r2SCAN+rVV10 run on Sc2CuAgSn2S6 in Cm (remark: doubtful: the cell and its end members may not have kept one structure) finished: energy of mixing from ScCuSnS3 and ScAgSnS3 in the Cmc21 structure = 18.76 meV/atom